Simulation summary

Task: estimate the RPBE result for Mn interface diffusion at the Cu(111) ∥ β-Si<sub>3</sub>N<sub>4</sub>(0001) CSL interface (matched at 9:1 surface cells, rotated by 0°, Si3N4 strained by -0.3% and -0.3%) (remark: the same calculation in r2SCAN missed its lab check; an idealized interface).
Answer: segregation energy from its most stable site in bulk Cu (negative if bound) -0.45 eV

Task: estimate the r²SCAN result for S diffusion along the coincidence interface of Cu(111) with N-terminated WC-type TaN(0001) (matched at 4:3 surface cells, rotated by 30°, TaN strained by -0.6% and -0.6%) (remark: this method missed its lab check; an idealized interface).
Answer: segregation energy from its most stable site in bulk Cu (negative if bound) -0.05 eV

Q: What does GGA-PBEsol give for Pt migration along the N-terminated Cu(111)/TiN(111) coincidence interface (matched at 4:3 surface cells, rotated by 30°, TiN strained by -2.4% and -2.4%) (remark: the same calculation in r2SCAN missed its lab check; an idealized interface)?
A: The segregation energy from its most stable site in bulk Cu (negative if bound) is -0.01 eV.

Q: What does r²SCAN give for Al diffusion along the Σ13 (320)[001] symmetric tilt grain boundary in fcc Cu (remark: this method missed its lab check)?
A: The segregation energy from its most stable site in bulk Cu (negative if bound) is -0.20 eV.